Simulation summary

[WC] Y2Hf2Rh3 in R-3m: density of states within about 0.2 eV of the Fermi level = 0.630 states/eV per atom
[DFT-r2SCAN] WCo4Cu in F-43m: density of states within about 0.2 eV of the Fermi level = 0.940 states/eV per atom
[DFT-PBEsol] Zr5Ir4Co in P4/mmm: density of states within about 0.2 eV of the Fermi level = 0.864 states/eV per atom, spin polarisation near the Fermi level = -3.63 %, largest spin moment on one atom = 0.544 μB
[LAK] Ru2AgCu5 in P3m1, uniaxial strain ∥ [0001]: -3%: density of states within about 0.2 eV of the Fermi level = 0.759 states/eV per atom, energy relative to the unstrained cell = 8.629 meV/atom, uniaxial stress, positive in tension = -6.050 GPa
[DFT-r2SCAN] Co2Ag2Ir3 in Cm, -0.8% biaxial strain in the (001) plane: density of states within about 0.2 eV of the Fermi level = 0.741 states/eV per atom, spin polarisation near the Fermi level = -37.05 %, largest spin moment on one atom = 2.113 μB
[DFT-PBEsol] Ni8Si in I4/mmm: density of states within about 0.2 eV of the Fermi level = 1.232 states/eV per atom, spin polarisation near the Fermi level = -45.27 %, shear modulus (Hill average) = 96.91 GPa, Young's modulus (Hill average) = 255.7 GPa, elastic constant C11 = 403.4 GPa, elastic constant C12 = 108.7 GPa
[DFT-HSE06] MgPtGa in I4mm: density of states within about 0.2 eV of the Fermi level = 0.223 states/eV per atom, mean Fermi velocity = 10.34 10⁵ m/s
[DFT-PBEsol] NbNi2 in Fd-3m, +1.6% biaxial strain parallel to (001): density of states within about 0.2 eV of the Fermi level = 1.675 states/eV per atom, energy relative to the unstrained cell = 5.629 meV/atom, mean in-plane stress, positive in tension = 4.798 GPa
[DFT (LDA)] Cr2FePtNi2 in P4mm: density of states within about 0.2 eV of the Fermi level = 1.132 states/eV per atom, spin polarisation near the Fermi level = -8.45 %, largest spin moment on one atom = 2.409 μB
[GW (G₀W₀@PBEsol)] InSe in Pm-3m, at the lattice parameters of InTe: density of states within about 0.2 eV of the Fermi level = 0.755 states/eV per atom, mean Fermi velocity = 5.278 10⁵ m/s
[DFT-PBEsol] Hf3Rh2PdAl3 in P-62m: density of states within about 0.2 eV of the Fermi level = 0.467 states/eV per atom
[MN12-L] SrAlB2O6 in R-3, at 8 GPa: density of states within about 0.2 eV of the Fermi level = 0.763 states/eV per atom